According to r2SCAN+rVV10, perovskite SrTiO$_3$ with 1 Sr replaced by La and 1 Ti by Al in a supercell of 4 formula units (lowest-energy configuration found, (001) film coherently strained to SrMoO$_3$, space group P1) (remark: not checked against measurements; for one orientation of the dopants) has a strain energy relative to the stress-free cell of 79.2 meV per formula unit, a mean in-plane stress (positive if tensile) of 7.3 GPa and an imposed biaxial strain (positive if tensile) of 2.48 %. According to HSE06, an Al vacancy next to the H interstitial in AlN (aluminum nitride) (charge +1, spin 3/2, about Cs symmetry, nucleus: Al with 4 N at 1.87 to 1.89 Å, 1.89 Å from the atom with the most spin, mean of 2 alike) (remark: a state with opposed spins is lower; the ground state is unsure; the isotropic part lacks core polarization) has a principal ²⁷Al hyperfine value (smallest in size) of -9.06 MHz, a principal ²⁷Al hyperfine value (middle in size) of -9.79 MHz and a principal ²⁷Al hyperfine value (largest in size) of -10.1 MHz. At the r2SCAN-D4/SMD//B3LYP-D4 with no outer waters and a literature proton hydration energy level, the aqueous equilibrium [Pt(OH)2(H2O)2] ⇌ [Pt(OH)3(H2O)]⁻ + H⁺ (remark: the same calculation in ωB97M-V/SMD missed its lab check; the method's mean absolute error on like measurements is 4.0 log units) shows a pKa at 25 °C of 8.7. At the RPBE//r2SCAN+rVV10 level, the reaction Ge2H6(g) → Ge2H5* + H* (dissociative adsorption) at two bonded surface atoms (bare Si and bare Si) on H-covered Si(110) surface, apart from the reacting sites (1.25 nm² supercell) (remark: not checked against measurements) shows an adsorption energy before reaction (negative if bound) of 0.16 eV and a reaction energy (from the separated reactants to the product, at the best site found) of -1.78 eV. At the r2SCAN with a full core hole level, an O atom (neighbours Zn at 1.91 Å (which has 4 O), Zn at 1.97 Å (4 O), In at 2.08 Å (5 O), In at 2.56 Å (6 O)) in amorphous InGaZnO4 (cooled at 3 K/ps) (defect-free, quenched sample 2, 1 eV broadening, energy scale calibrated to ZnO's measured peak) (remark: such values missed their lab check; a learned potential made the glass) shows an onset of the O K-edge absorption (where the cross-section reaches 0.25 Mb) of 531.36 eV, a centroid of the O K-edge absorption (over 528 to 548 eV) of 538.69 eV, a peak energy of the O K-edge absorption (1st of 3 peaks) of 533.2 eV, a peak energy of the O K-edge absorption (2nd of 3 peaks) of 538.4 eV and a peak energy of the O K-edge absorption (3rd of 3 peaks) of 541.6 eV. According to RPBE//rev-vdW-DF2, the reaction Ta(N(CH3)2)(NH3)* → Ta(N(CH3)2)* + NH3* on N-terminated ε-TaN(10-11) has an activation barrier from the adsorbed reactant of 0.65 eV. At the ωB97M-V//ωB97X-D3(BJ) level, gaseous GaMe(iPr) (name: isopropyl(methyl)gallium) shows a Ga 4p share of the extra electron's orbital in the relaxed anion of 38 %, a Ga 4s share of the extra electron's orbital in the relaxed anion of 27 %, a C 2p share of the extra electron's orbital in the relaxed anion of 18 %, a H 1s share of the extra electron's orbital in the relaxed anion of 6 %, a share of the extra electron's orbital in the relaxed anion that lies outside the free atoms' occupied shells of 6 % and a root-mean-square radius of the extra electron's orbital in the relaxed anion of 2.2 Å. At the PBEsol level, wurtzite Al0.67Sc0.33N with Be on 4.17% of the cation sites and O on 4.17% of the anion sites (stress-free, one quasi-random Al30Sc16Be2N46O2 cell, single domain) (remark: the same calculation in r2SCAN+rVV10 missed its lab check) shows a piezoelectric constant d33 of 30.7 pm/V, a piezoelectric constant d31 of -10.7 pm/V, a piezoelectric constant d15 of -2.3 pm/V and a piezoelectric constant d33,f of a clamped film (along c) of 15.83 pm/V. According to DD-PBE0 on HSE06 geometries, a C atom occupying an O lattice site next to the F interstitial in baddeleyite-type hafnium dioxide (charge 0, spin 1/2, on the O site with 3 Hf at a mean 2.08 Å, about C1 symmetry, nucleus: O with 4 Hf at 2.11 to 2.26 Å, 2.95 Å from the atom with the most spin) (remark: a lower, rearranged state exists) has an isotropic ¹⁷O hyperfine coupling a of -11.3 MHz, an axial ¹⁷O hyperfine coupling b (A∥ = a + 2b) of -2.65 MHz, a quadrupole coupling eQVzz/h of ¹⁷O of -0.91 MHz and a net spin on the atom (in its Voronoi cell) of 0.023 electrons. At the B2GP-PLYP-D3(BJ)//ωB97X-D3(BJ) level, gaseous MoHCl2 (name: dichlorohydridomolybdenum) (remark: not checked against measurements) shows a vertical ionization energy of 8.88 eV, an adiabatic ionization energy of 8.67 eV, a vertical electron affinity of 1.73 eV, an adiabatic electron affinity of 2.39 eV and an anion vertical detachment energy of 2.85 eV. At the transition-state theory with Eckart tunneling on ωB97M-V//ωB97X-D3(BJ) level, the gas-phase protolysis Ni(CH2CHCH2)Cp + HCl → NiCpCl + CH3CHCH2 (remark: this method missed its lab check on rates; needs a change of spin, so may be far slower) shows a log10 of the reaction probability per collision (100 °C, triplet path, high-pressure limit) of -12.7, a log10 of the reaction probability per collision (200 °C, triplet path, high-pressure limit) of -10.5, a log10 of the reaction probability per collision (300 °C, triplet path, high-pressure limit) of -9.0 and a log10 of the reaction probability per collision (400 °C, triplet path, high-pressure limit) of -8.0. According to PBE0-D3(BJ)//ωB97X-D3(BJ), the TaCl$_4$(NH$_3$)⁻ + Cl dissociation channel of electron attachment to an isolated TaCl$_5$(NH$_3$) molecule (remark: not checked against measurements) has a thermochemical threshold energy at 0 K of 2.24 eV. At the r2SCAN ΔSCF on r2SCAN+rVV10 geometries level, a C atom (in C8H25HfN4; bonded to 3 H and N; C-N 1.48 Å; one of 2 alike) of reacted Hf(NMe2)4 (turned into C8H25HfN4 (with H from the slab, on O)) on β-Si$_3$N$_4$ (0001) facet functionalized with OH at 6.0/nm² and NH at 6.0/nm² (adsorption density 0.67 nm⁻²) (remark: not checked against measurements; the surface is metastable, as it has a lower form; other products may be lower) shows a core-level C 1s binding-energy shift (relative to C bonded to 3 H and N in gaseous Hf(NMe2)4) of 0.58 eV, an initial-state part of the C 1s shift (relative to C bonded to 3 H and N in gaseous Hf(NMe2)4) of 1.38 eV and a final-state (screening) part of the C 1s shift (relative to C bonded to 3 H and N in gaseous Hf(NMe2)4) of -0.80 eV. At the HSE06 ΔSCF on r2SCAN+rVV10 geometries level, an O atom (in C6H18N3O3Sn; bonded to 2 O) of the adsorbed product of the step O-Sn(NMe2)3* + O3 → O-Sn(NMe2)2(NMeCH2-OOOH)* (earlier: Sn(NMe2)4 binds at O-H and loses NMe2 as HNMe2) on α-cristobalite SiO2(101) with 4.9 single silanols per nm² (coverage 0.61 per nm²) (remark: not checked against measurements; the product may have lower forms; less sure, as electrons probably drifted into a level that the hole pulls down) shows a core-level O 1s binding-energy shift (relative to O bonded to 2 O in gaseous O3) of -6.43 eV. At the PBEsol on HSE06 geometries level, an O vacancy with added 2 F (charge 0; 1.2 Å into the amorphous Al2O3 from the interface at the N face (000-1) of Al0.25Ga0.75N; nearest its centre are F at 1.0 Å, F at 1.2 Å and Al at 1.7 Å) in a stack of Al2O3 on Al0.25Ga0.75N(0001) (remark: atoms' shifts narrowly missed their lab check; one small model of the interface; the glass has partly ordered) shows an initial-state N 1s binding-energy shift caused by the defect (one atom 2.8 Å from the defect's centre) of 0.17 eV, an initial-state O 1s binding-energy shift caused by the defect (one atom 2.9 Å from the defect's centre) of -0.08 eV, an initial-state O 1s binding-energy shift caused by the defect (one atom 3.1 Å from the defect's centre) of -0.56 eV, an initial-state Ga 2p binding-energy shift caused by the defect (one atom 3.1 Å from the defect's centre) of 0.00 eV, an initial-state N 1s binding-energy shift caused by the defect (one atom 3.1 Å from the defect's centre) of 0.22 eV and an initial-state O 1s binding-energy shift caused by the defect (one atom 3.2 Å from the defect's centre) of -0.50 eV. According to HSE06, a near-interface N dangling bond back-bonded to two Si for Si$_3$N$_4$ on Si(001) (4.1 Å into the amorphous Si3N4 from interface 2, total charge 0, reaction: N• + H2 → N-H + H) (remark: one path at one site in one model; the start was held apart, and is no minimum; the H2 is bound to the site; the released atom ends up bonded, not free; a doubtful saddle; no saddle lies above both ends; a carrier stays in the bands, so the reacting atoms have another charge; not checked against measurements) has a forward barrier of 0.00 eV. According to r2SCAN-D4//ωB97X-D3(BJ), the TeBr⁻ + H dissociation channel of electron attachment to an isolated TeHBr molecule (remark: not checked against measurements) has a thermochemical threshold energy at 0 K of 0.23 eV. At the r2SCAN+rVV10 level, the removal of one surface atom as H2O(g) on hydroxylated monoclinic ZrO2(-111), with 4.5 bridging OH per nm², after adsorbing 1.5 HCl per nm² (1.33 nm² cell) (remark: not checked against measurements; a rebuilt layer, which a real surface needn't reach; an upper bound) shows a removal energy (at the easiest site found, with any ligands taken from the surface) of 1.18 eV. According to a collision-limit estimate on ωB97M(2)//PBE0-D3(BJ), the gas-phase reaction Ti(OMe)4(NH2Me) → Ti(OMe)4 + MeNH2 (remark: not checked against measurements) has a log10 of an upper bound on the high-pressure rate constant in s⁻¹ (200 °C) of 12.3. According to RPBE, substitutional Sn at the Al site of the Σ5 (310)[001] symmetric tilt grain boundary in CsCl-type RuAl (one solute per 0.84 nm² of boundary area) (remark: not checked against measurements) has a segregation energy from a substitutional site in bulk RuAl (negative if bound) (most stable site) of -0.13 eV. At the LDA on r2SCAN+rVV10 geometries level, a metal-ferroelectric-metal stack of (001)-oriented P4mm PbTiO$_3$ and Pt(001) electrodes at zero bias (17 cation planes thick, ending in TiO2, fcc Pt strained to fit the film, abrupt single-domain model, with Zr in place of all the outermost cations at its top interface, polarized toward the top interface) (remark: not checked against measurements; a band edge is near the Fermi level in r2SCAN+rVV10, so carriers may spill into the film) shows a shift of the top interface's electron barrier from the stoichiometric interface's of 1.36 eV. According to rev-vdW-DF2//r2SCAN+rVV10, the reaction SiHCl3(g) → SiHCl2* + Cl* (dissociative adsorption; SiHCl2 goes to the Ge adatom and Cl to the Ge rest atom) at an adatom and the nearest rest atom (bare Ge and bare Ge) on clean Ge(111)-(2×2) with adatoms (1.66 nm² supercell) (remark: not checked against measurements) has an adsorption energy before reaction (negative if bound) of -0.41 eV and a reaction energy (from the separated reactants to the product) of -0.57 eV. At the a mean-field microkinetic model on RPBE//rev-vdW-DF2 (worse than guessing on published processes) level, Mo thermal ALD on Mo(321) with MoF$_6$ as the precursor and SiH$_4$ as the co-reactant (doses: 10 Pa for 2 s then 100 Pa for 10 s, with 5 s purges) (remark: this model missed its lab check; every site acts as a step edge in the model; some by-products' volatility is assumed; near this end, etching may be this functional's error) shows a highest temperature of the ALD window (scanned from 50 to 400 °C) of 325 °C. At the CCSD(T)//ωB97X-D3(BJ) level, the gas-phase dissociative ionization e⁻ + NiF → Ni⁺ + F + 2 e⁻ (remark: not checked against measurements) shows a thermochemical threshold energy at 0 K of 12.07 eV.